Simulation summary

When the O-vacancy pair (O_i–V_Al) in Al2Ti in Cmmm (vacancy at the Al 2b Wyckoff site, a axis shorter than b axis) is calculated with LAK + defect scattering theory (remark: not checked against measurements), the isotropic average of the dilute-limit defect resistivity per at.% is 32.4 μΩ cm per at.%.
When Cl at a vacancy of Al near Al on Cu's site in CuAl2 in I4/mcm is calculated with LAK + defect scattering theory (remark: not checked against measurements), the isotropic average of the dilute-limit defect resistivity per at.% is 15.4 μΩ cm per at.%.